Calculated properties

Q: What does PET-OMat-S (machine-learned potential) give for cubic Be$_{6}$Mn$_{8}$Si$_{6}$O$_{24}$SeS [P23] (remark: not the ground state)?
A: The V/N is 13.0 Å^3/atom.

Task: estimate the HSE06 hybrid DFT result for Ba4As2S [Fd-3m].
Answer: V/N 44.0 Å^3/atom

Q: What does HSE06 hybrid DFT give for Rb2CuAuCl6 [I4/mmm]?
A: The V/N is 28.9 Å^3/atom.

Task: estimate the r2SCAN meta-GGA result for tetragonal NbV$_{5}$W$_{4}$ [P4/mmm].
Answer: V/N 14.7 Å^3/atom